Simulation summary

r2SCAN predicts that the LaRhC₂ (001) surface [P4₁] (Rh-terminated, with C beneath and, on the other side, La-terminated, with C beneath) has an avg. surface energy γ_s of 1.94 J m⁻² and a half the trace of the mean surface stress tensor (tensile positive) of 0.9 N/m.
HSE06 gives the Y₂(CN₂)₃ (112̄0) surface [R3̄c] (terminated by CN₂ (out of CN₄), with 2 N (out of CN₄) and 2 C beneath, from the bulk band edges) a CBM depth below vacuum of 2.62 eV.
r2SCAN with HSE06 band edges predicts that the Sr vacancy in SrCuInS₃ [P2₁/m] (at the allowed chemical potentials that minimize its formation energy) (remark: further charges may be stable) has a defect formation energy at the valence band maximum (q = -2) of 1.51 eV.
r2SCAN predicts that the Ag₂BeSiS₄ (001) surface [I4̄] (terminated by half a layer of AgBe, with 2 S beneath) has an avg. surface energy γ_s of 0.62 J m⁻², an offset of occupied surface levels above the VB edge of 0.56 eV and a half the trace of the mean surface stress tensor (tensile positive) of -0.5 N/m.
r2SCAN+U predicts that the (201) surface of Ca4Mn2O7 [Cmce] (ending in CaO over 2 O, Ca, Mn and O) has a calculated surface electronic gap of 2.21 eV.
HSE06 gives the Cd₃BeTe₄ (001) surface [I4̄2m] (terminated by half a layer of Cd, with 2 Te beneath, from the bulk band edges) a CBM depth below vacuum of 3.31 eV.
HSE06 gives the (110) face of Rb₂VO(P₂O₇) [P2₁2₁2₁] (O-terminated, with RbO beneath, from the bulk band edges) a CBM depth below vacuum of 2.01 eV.
r2SCAN gives the BaRhIn₃ (110) surface [Cmmm] (In-terminated, with Ba beneath) a vacuum work function of 3.42 eV.
r2SCAN predicts that the K₂SrTa₂O₇ (001) surface [I4/mmm] (K-terminated, with O beneath) has a tensile surface stress τ averaged over in-plane directions of 0.4 N/m.
r2SCAN predicts that the Zr₃Zn (110) surface [Pm3̄n] (Zn-terminated, with Zr beneath and, on the other side, Zr-terminated, with Zr and Zr beneath) has an avg. surface energy γ_s of 1.91 J m⁻² and a half the trace of the mean surface stress tensor (tensile positive) of 1.1 N/m.
HSE06 predicts that the Cu vacancy in ordered CuIn₀.₅Ga₀.₅S₂ [I4̄] (Wyckoff position 2a (0, 0, 0)) has a (-/0) thermodynamic transition level above the valence band edge of 0.08 eV and a (-/0) thermodynamic transition level below the conduction band edge of 1.59 eV.
r2SCAN with HSE06 band edges gives takedaite (Ca₃(BO₃)₂) (remark: only lower bounds) a p-type pinning energy E_pin(p) − E_VBM of 0.60 eV and an n-type Fermi-level limit below the conduction band edge of 1.26 eV.
r2SCAN with HSE06 band edges gives Al on Y's site in Sr6Y2Al4O15 [C2] (remark: further charges may be stable) a (2-/0) thermodynamic transition level above the valence band edge of 5.38 eV and a (2-/0) thermodynamic transition level below the conduction band edge of 0.34 eV.
r2SCAN gives the (101) surface of Cu2MgGeSe4 [I-42m] (ending in half a plane of Mg over Se) a tensile surface stress τ averaged over in-plane directions of 0.3 N/m.
r2SCAN gives the (10-10) surface of V3S4 [P63/m] (ending in half a plane of S over S and VS) a vacuum work function of 5.11 eV.
r2SCAN with HSE06 band edges gives the La vacancy in LaRhO₃ [Pnma] (at the allowed chemical potentials that minimize its formation energy) a defect formation energy at the valence band maximum (q = -3) of 5.46 eV.